Calculated properties

| Compound | Space group | experimental value | Functional | Calculated band gap [eV] |
|---|---|---|---|---|
| Zr2Sr2Sb2OF2 | I4/mmm | - | r²SCAN | 0.00 |
| Li2NaSbCl8 | P-1 | - | HSE | 2.41 |
| GaSrF5 | P2_12_12_1 | - | HSE | 8.39 |
| PtNiFe2 | I4/mmm | - | HSE | 0.00 |
| Rb2MnBr5 | I4mm | - | HSE | 1.19 |
| SrAl2Si2 | Pnma | - | HSE | 0.00 |
| hexagonal manganese monotelluride | - | band gap = 1.3 eV (NiAs type) | GW (G0W0@r2SCAN) | 1.25 |
| Tl2NpPu2S6 | C2/m | - | HSE | 1.80 |
| Fe2Eu2LiN3 | C2/c | - | r²SCAN | 0.00 |
| PdNaRbSb2 | Cmcm | - | HSE | 0.00 |
| Sn2Ru3Ta2 | R3m | - | GW (G0W0@r2SCAN) | 0.59 |
| Sr3Sb2O | Cmcm | - | HSE | 0.00 |
| UCe3K3Te8 | R-3m | - | r2SCAN+rVV10 | 0.30 |
| bismuth antimonate | P2_1/c | - | r²SCAN | 2.35 |
| Ni2AgF6 | P-1 | - | r2SCAN+U | 0.40 |
| In9Cu4Mg11 | Cmmm | - | r²SCAN | 0.00 |